Simulation summary

- Ni4AlSi3 [R3]: r2SCAN single-crystal elastic constant C11 315 GPa, single-crystal elastic constant C12 148 GPa, single-crystal elastic constant C13 147 GPa, single-crystal elastic constant C33 283 GPa, single-crystal elastic constant C44 70.4 GPa, single-crystal elastic constant C14 -5.8 GPa
- RbAl(NH2)4 [P4/n]: r²SCAN+rVV10 E_form -0.60 eV atom⁻¹
- Sr2MgPd4As3 [P-4m2]: r2SCAN reflectance dip wavelength 420 nm, dip reflectance 29 %
- ErCmS3 [Cmcm]: r2SCAN effective mass of electrons 0.58 m_0
- HoCu4Al8 [I4/mmm]: r2SCAN density of electronic states at ε_F 0.25 per eV per atom
- HfRh4Ga3 [P4/mmm]: r2SCAN reflectance dip wavelength 730 nm, dip reflectance 44 %
- Tl4USe4 [C2/m]: r²SCAN+rVV10 effective mass of electrons 2.40 m_0
- Zr3Fe [Pnma]: r2SCAN E_form 0.04 eV atom⁻¹